First-principles data

r²SCAN+rVV10 run on TaGaOBr4 in P1 finished: calculated energy gap = 1.5 eV
HSE06 hybrid DFT run on Y2Al in Pnma, (010) surface, 10.1 Å film finished: work function Φ = 3.6 eV
HSE06 hybrid DFT run on Pd₅Au in Cmmm, orthorhombic finished: calculated energy gap = 0.0 eV
DFT (PBEsol) run on La₄Ga₃Sn in Pmm2, orthorhombic, neutral vacancy on the Ga sublattice (VGa) (site 1 of 3), 32-atom cell, from the pure elements finished: formation enthalpy = 2.2 eV
r2SCAN meta-GGA run on Cd6SSe3Te2 in Pm, neutral Se-on-Te antisite (site 1 of 2), 24-atom cell, from the pure elements finished: formation enthalpy = -0.5 eV
PET-OMat-S (machine-learned potential) run on Y2ZrP3 in I4/mmm, (100) surface, 5.8 Å film finished: surface energy σ = 1.5 J m-2
r2SCAN meta-GGA run on D022 WNi₃(100) slab, 7.1 Å film finished: nearest-neighbor distance averaged over all atoms = 2.444 Å, separation of the film's two opposite outermost atomic planes = 5.351 Å, separation of the closest pair of atoms = 2.403 Å
mBEEF run on Cu₂TeCl₆ in R3̄, rhombohedral (remark: doubtful: it includes the strain energy of another functional's geometry) finished: heat of formation = -0.7 eV/atom